Simulation summary

formula & functional & remark & single-path rate of adatom descent at the step via atomic exchange at 25 °C [s⁻¹] & single-path rate of adatom descent at the step via atomic exchange at 100 °C [s⁻¹] & single-path rate of adatom descent at the step via atomic exchange at 250 °C [s⁻¹] & single-path rate of adatom descent at the step via atomic exchange at 400 °C [s⁻¹] \\
\hline
single magnesium adatom at an A-type step, with its square microfacet, on Rh(111) & transition-state theory on r2SCAN+rVV10 with PBEsol's prefactor & this method missed its lab check on barriers; the slab's magnetism may be an artefact; the prefactor is assumed, and may be tenfold off & 0.00072 & 0.96 & 3500 & 330000 \\
individual In adatom at the Pt(111) B-step with triangular microfacets & transition-state theory on PBEsol & the same calculation in r2SCAN+rVV10 missed its lab check on barriers; the prefactor is assumed, and may be tenfold off & 0.014 & 9.2 & 15000 & 890000 \\